{"formula": "lanthanum- and chlorine-doped TiO2 anatase (1 La in place of titanium and 1 Cl in place of oxygen in 16 formula units)", "case": "energetically preferred among sampled configurations, mechanically free, P1 structure, axes a ≤ b of the anatase parent cell", "xc": "PBEsol", "remark": "not checked against measurements", "cell parameter a [Å]": 3.775, "b [Å]": 3.836, "c-axis length [Å]": 10.372, "cell volume divided by the number of formula units [Å³]": 37.53, "largest departure of a unit-cell angle from 90° [degrees]": 2.3}
{"formula": "a 4-atom Pd cluster on monolayer 1T-PtSe2", "case": "unreacted with the surface", "xc": "r²SCAN+rVV10", "remark": "this method missed its lab check", "energy change on going from the flat-lying to the heaped or upright form [eV]": 0.29}
{"formula": "gas-phase reaction SiF3CH3 + HF → SiF4 + CH4", "xc": "transition-state theory with Eckart tunneling on ωB97M-V//ωB97X-D3(BJ)", "remark": "this method missed its lab check on rates", "log10(k_∞/cm³ molecule⁻¹ s⁻¹) at 100 °C": -33.7, "log10(k_∞/cm³ molecule⁻¹ s⁻¹) at 200 °C": -29.5, "log10(k_∞/cm³ molecule⁻¹ s⁻¹) at 300 °C": -26.7, "log10(k_∞/cm³ molecule⁻¹ s⁻¹) at 400 °C": -24.7}
{"formula": "perovskite SrTiO3 with 4 Sr replaced by Ca and 4 Ti by Zr in a supercell of 8 formula units", "case": "one SQS supercell relaxed to zero stress, P1 symmetry", "xc": "DD-PBE0 on r²SCAN+rVV10 geometries", "remark": "not checked against measurements", "calculated bandgap energy [eV]": 4.53}
{"formula": "SiO2/Si3N4 interface", "case": "N atom (bonded to 3 Si at 1.70 to 1.92 Å; 2.7 Å from the defect's centre; 1.0 Å into the amorphous Si3N4 from the interface) at an O vacancy (charge -1; spin moment 1 μB; 0.4 Å into the amorphous SiO2 from the interface) in a stack", "xc": "HSE06", "remark": "one small model of the interface; the carrier is trapped on other atoms nearby", "net charge on N from ground-state IAO population analysis [e]": -1.10}
{"formula": "aminated monoclinic HfO2(001), with 3.8 bridging NH2 and 3.8 bridging OH per nm²", "case": "band of the O-H stretch of hydrogen-bonded OH bonded to two Hf (one mode per cell) at the reacting site before the step N-H* + SiMe3(NMe2) → N-SiMe3* + HNMe2, 1.1 nm² cell", "xc": "PBEsol", "remark": "not checked against measurements; rough, from few k-points", "integrated IR absorption intensity per cell, summed over both in-plane polarisations [km/mol]": 2600}
{"formula": "Mo(PF3)5 on (110)-oriented tetragonal MoSi2 with a mixed Mo/Si terminating layer", "xc": "rev-vdW-DF2", "net adsorbate charge (Bader partitioning of the electron density) [e]": -0.63, "adsorbate-induced work function change, one adsorbate per 1.61 nm² [eV]": 0.56, "largest harmonic frequency of the adsorbed species [cm⁻¹]": 869}
{"formula": "amorphous AlN", "case": "reaction Al-N + CH3OH → Al-OCH3 + H-N of one molecule with one Al-N bond, at one 1.9 Å bond picked for a low transition state, with the attacked Al bonded to 4 N, and the leaving N to 5 Al at angles of 85°, 96°, 104° and 133° to the bond", "xc": "r²SCAN on r²SCAN+rVV10 geometries", "remark": "barely checked against measurements; a learned potential made the glass; other bonds change too; probably about 0.2 eV too low, to judge by coupled cluster on molecules; the search is unsure in glasses with a metal; the attacked bond doesn't fully break", "transition-state energy relative to the gas-phase molecule and pristine glass [eV]": 3.22}
{"formula": "isolated Sb adatom on H-terminated 4H-SiC(0001) (one H per topmost Si)", "xc": "transition-state theory on HSE06//r²SCAN+rVV10 with r²SCAN+rVV10's prefactor", "remark": "the same calculation in r2SCAN+rVV10 missed its lab check on barriers; it may desorb before it hops; it has partly or wholly broken a bond of the surface", "rate constant k_hop(25 °C) per path, easiest direction [s⁻¹]": 2.2e-15, "rate constant k_hop(100 °C) per path, easiest direction [s⁻¹]": 1e-09, "rate constant k_hop(250 °C) per path, easiest direction [s⁻¹]": 0.0031, "rate constant k_hop(400 °C) per path, easiest direction [s⁻¹]": 12}
{"formula": "hexagonal La2O3(0001) hydroxylated to 10.0 OH groups per nm²", "case": "band of the O-H stretch of weakly hydrogen-bonded OH bonded to three La (the higher in wavenumber of 2 such; 2 modes per cell) at the reacting site after the step O-H* + HfCl4 → O-HfCl3* + HCl, slab model with a cell area of 1.2 nm²", "xc": "r²SCAN+rVV10", "remark": "one of several forms of this termination; the product may have lower forms", "mean internuclear distance r of the bonds taking part in the stretch [Å]": 0.963, "Cartesian harmonic force constant k coupling the two atoms along their bond [eV/Å²]": 48.9, "H-bond contact distance between H and Cl [Å]": 2.50}
{"formula": "α-cristobalite SiO2 (101) slab, NH2 coverage 4.9 nm⁻²", "case": "etch step (*O)SiF3 + HF(g) + H2O(g) → *OH + H2O(g) + SiF4(g) (HF breaking the last Si-O back bond, with H2O as the proton's relay; once the site has reacted with 2 HF), lateral cell size: 1.63 nm²", "xc": "RPBE//r²SCAN+rVV10", "remark": "not checked against measurements; the surface is metastable, as it has a lower form", "overall reaction energy (isolated reactants to isolated products) [eV]": -0.31, "ΔE_r for the most favorable site identified (isolated reactants → isolated products) [eV]": -0.45, "final-state energy relative to the separated reactants (products still adsorbed) [eV]": -0.18}
{"formula": "bixbyite-structure In2O3(111) surface hydroxylated with 3.4 bridge-bonded OH per nm²", "case": "reaction OH* + phenol → OPh* + H2O (surface group's replacement), 1.78 nm² simulation cell", "xc": "ωB97M-V//r²SCAN+rVV10", "remark": "not checked against measurements; no saddle was found; the barrier from the intact adsorbed state is unknown; the product isn't quite the equation's", "overall kinetic barrier for reaction and desorption (largest cumulative climb between any state and a later one) [eV]": 1.16}